Computed values

orthorhombic TaLaN₂O (space group Fmmm, No. 69), +1.5% (001) biaxial strain, out-of-plane dimension fixed by r²SCAN → harmonic mean of the directional hole effective masses 1.967 m0, E_strained − E_unstrained 8.527 meV atom⁻¹, average in-plane stress (tensile positive) 7.049 GPa
monoclinic GaScY₆N₈ (space group P2/m, No. 10), +1.5% (001) biaxial strain by r²SCAN → harmonic mean of the directional hole effective masses 0.419 m0, E_strained − E_unstrained 7.066 meV atom⁻¹, average in-plane stress (tensile positive) 5.606 GPa
1:2 ordered perovskite Ta₂MgBa₃O₉ by TASK (remark: doubtful) → harmonic mean of the directional hole effective masses 1.351 m0
rhombohedral GaBN₂ (space group R3m, No. 160) by PBEsol → harmonic mean of the directional hole effective masses 0.582 m0, Hill shear modulus 134.4 GPa, E_VRH 340.9 GPa, elastic tensor component C11 386.4 GPa, elastic tensor component C12 177.7 GPa